Simulation summary

GGA-PBE gives the (11-20) surface of Pb3C2Ge (space group P3m1) (4.0 Å film) a surface energy of 0.5 J/m².
GGA-PBEsol gives cubic Pb3Se4Sn (space group Pm-3m) a highest zone-centre vibration of the computed cell of 95.92 cm⁻¹.
GGA-PBEsol gives a vanadium dopant on a Cd site in trigonal CdHgSTe (space group P3m1) (under +0.8% of biaxial strain in the (0001) plane (on the ordered crystal's own axes), 11.1% V) (remark: doubtful: the moment doesn't fit the electron count, so bands are partly filled on this k-mesh) a net spin moment of the cell of 2.25 μB and a largest spin moment on one atom of 1.670 μB.
GGA-PBE gives orthorhombic CN2Zr3 (space group Immm) a density of states within about 0.4 eV of the Fermi level of 0.284 states/eV per atom, a Drude plasma energy (mean over directions) of 6.680 eV, a resistivity times mean free path, ρλ (mean over directions) of 9.555 10⁻¹⁶ Ω m² and an energy of mixing from ZrN and ZrC in the Fm-3m structure of -42.29 meV/atom.